{"compound": "KGdS2(11-20) slab", "space_group": "R-3m", "system": "8.1 Å thick film", "method": "DFT (r2SCAN)", "surface energy γ [J/m2]": 0.73}
{"compound": "AlB4P3As2", "space_group": "R3m", "method": "DFT (r2SCAN)", "calculated largest Eg near the Fermi energy [eV]": 0.500, "calculated HOMO-LUMO gap [eV]": 0.500}
{"compound": "ZrIn2Al", "space_group": "I4/mmm", "method": "DFT-PBEsol", "lowest zone-center optical phonon frequency (negative if imaginary) [cm^-1]": 94.86}
{"compound": "SrAu2Ag2(100) slab", "space_group": "I4/mmm", "system": "8.3 Å thick film", "method": "hybrid DFT (HSE06)", "remark": "doubtful: it includes the strain energy of another functional's geometry", "surface energy γ [J/m2]": 0.78}